Calculated properties

compound & symmetry & functional & calculated VBM–CBM gap [eV] \\
\hline
Al2LiPN4 & No. 121 & HSE06 & 4.38 \\